Calculated properties

When a neutral vacancy on the oxygen sublattice (V_O) (site 5 of 6) in Mg5ZnO6 [Cm] (36-atom cell) is calculated with PBE0@PBE, the calculated widest gap near the Fermi level is 3.505 eV and the calculated gap between filled and empty levels is 3.505 eV. We ran PBEsol on PtNiGeSi [Pmc2_1] and found that its lattice constant a is 3.485 Å, its lattice constant b is 5.879 Å, its lattice constant c is 5.463 Å, its density is 10.52 g/cm³, its mean distance to the nearest neighbour is 2.367 Å and its shortest distance between two atoms is 2.333 Å.